DD-PBE0 on HSE06 geometries run on monoclinic ZrO2 (P2_1/c), Os substitutional on Zr (Os_Zr), charge -3, spin 1/2, about C1 symmetry, nucleus: Zr with 7 O at 2.10 to 2.25 Å, 2.9 Å from the atom with the most spin (remark: hardly checked against measurements for such a metal; this charge is never the stable one; the isotropic part lacks core polarization) finished: anisotropic component (A∥ − A_iso)/2 of the ⁹¹Zr hyperfine tensor = 1.26 MHz